- cyclo[C(CH(CH₃)₂)CHCHC(CH₂)CHCH]* + O* → cyclo[C(C(CH₃)₂)CHCHC(CH₂)CHCH]* + OH* on Ru(0001): RPBE//rev-vdW-DF2 (remark: not checked against measurements) energy change of the surface reaction, each species adsorbed on its own 0.85 eV